Formula & Symmetry & Case & Theory & Remark & Result \\
\hline
rhombohedral In₄AlP₅ & R3m, No. 160 & - & PET-MAD-S 1.6 (machine-learned potential) & - & modulus of rigidity (Hill average) 32.53 GPa; VRH Young's modulus 84.06 GPa; Hill-averaged Poisson ratio 0.292; Vickers hardness (empirical model) 4.913 GPa; v_L (polycrystal) 5.062 km/s; S-wave velocity of the polycrystalline material 2.744 km/s \\
trigonal Ga₃SbAs₂ & P3m1, No. 156 & Sb-site Ge (site 1 of 2), 12.5% Ge-doped & PBE+D3 & doubtful & net μ_spin per cell 0.000 μB; largest local magnetic moment (spin contribution) 0.000 μB \\